First-principles data

| crystal | symmetry | case | measured | theory | remark | result |
|---|---|---|---|---|---|---|
| ordered Sc0.5In0.5N | P3m1, trigonal | - | - | r2SCAN+SOC | doubtful | orientationally averaged effective hole mass (harmonic average) 0.604 m₀ |
| Pb2SnS2Se | I4/mmm, tetragonal | (001)-plane biaxial strain: +1.5% | - | SCAN | - | volume 27 Å^3/atom |
| cubic zinc telluride | - | under an applied pressure of 0.5 GPa | ZnTe (F-43m) at ambient pressure: band gap = 2.26 eV (298 K) | PBE0@PBE | - | calculated minimum direct band gap 2.969 eV |
| ordered Hg0.5Zn0.5S | P63mc, hexagonal | - | - | Stillinger-Weber (force field) | - | GH 28.27 GPa; Hill-averaged Young's modulus 76.52 GPa; C11 130.3 GPa; C12 67.47 GPa; C13 64.00 GPa; C33 130.2 GPa |
| L12 Pt3In | Pm-3m | -0.5% biaxial strain in the (001) plane | - | PBEsol | - | phonon contribution to the basal-plane electrical resistivity at 300 K 19.29 μΩ·cm; phonon-limited resistivity along the c axis at 300 K 20.20 μΩ·cm; dimensionless electron–phonon coupling λel-ph 0.390; electronic MFP λe (T = 300 K) 5.801 nm |
| Al4PN3 | R3m | - | - | r2SCAN | - | ρ 3.029 g/cm³; mean nearest-neighbor separation 1.940 Å; unit cell dimension a 3.236 Å; unit cell dimension c 32.81 Å; average nearest-neighbor distance at the 4-coordinate N site 1.940 Å |
| hcp hafnium metal | - | - | bulk modulus = 109 GPa (hcp) | PET-OMAD-S (machine-learned potential) | - | bulk modulus 95 GPa |
| half-Heusler ScNiSb | - | (111)-plane biaxial strain: -0.5% | - | AM05 | - | calculated minimum direct band gap 1.357 eV |